Computed values

Calculations on Cu2B2SeS3 [C2] with an optimally tuned hybrid (PBE-based, with a spin-orbit correction) yield a calculated difference between the minimum direct gap and the fundamental gap with the optimally tuned hybrid functional of 0.00 eV.
Calculations on α-Ta$_2$SrO$_6$ with an optimally tuned hybrid (PBE-based, with a spin-orbit correction) yield a calculated difference between the minimum direct gap and the fundamental gap with the optimally tuned hybrid functional of 0.00 eV.
Calculations on I-WCu$_2$S$_4$ [No. 121] with an optimally tuned hybrid (PBE-based, with a spin-orbit correction) yield a calculated difference between the minimum direct gap and the fundamental gap with the optimally tuned hybrid functional of 0.35 eV.
Calculations on wurtz-stannite MgCu$_2$SiS$_4$ with an optimally tuned hybrid (PBE-based, with a spin-orbit correction) yield a calculated difference between the minimum direct gap and the fundamental gap with the optimally tuned hybrid functional of 0.00 eV.
With an optimally tuned hybrid (PBE-based, with a spin-orbit correction), we obtain for Na$_2$GeTeO$_6$ [No. 163] a calculated difference between the minimum direct gap and the fundamental gap with the optimally tuned hybrid functional of 0.06 eV.
With an optimally tuned hybrid (PBE-based), we obtain for β-Li$_3$PO$_4$ a calculated difference between the minimum direct gap and the fundamental gap with the optimally tuned hybrid functional of 0.13 eV, an optimally tuned α$_{SR}$ of 38.3 % and a spatial spread of the Wannier orbital on which the hybrid functional is tuned of 1.80 Å².
With an optimally tuned hybrid (PBE-based, with a spin-orbit correction), we obtain for ScCuSe$_2$ [No. 12] a calculated difference between the minimum direct gap and the fundamental gap with the optimally tuned hybrid functional of 0.07 eV.
Calculations on kesterite ZnAg$_2$GeS$_4$ [No. 82] with an optimally tuned hybrid (PBE-based, with a spin-orbit correction) yield a calculated difference between the minimum direct gap and the fundamental gap with the optimally tuned hybrid functional of 0.00 eV.